Simulation summary

When SnTi₃ (Pm3̄m) (biaxial ε_∥ = -1.2%, (110) plane) is calculated with r²SCAN, the average volume per atom is 18 Å^3/atom. When CaCsP (P4/nmm) is calculated with HSE, the average volume per atom is 35 Å^3/atom.